Calculated properties

r²SCAN+rVV10 gives Sr2SnO4 (Pbam) a magnetic moment per atom of 0.00 μB per atom.
HSE06 gives Cu3O12Sn4Sr (Im-3) a theoretical min. direct gap of 3.17 eV, a density of 6.91 g/cm^3 and a decomposition energy (negative if stable) of 8 meV per atom.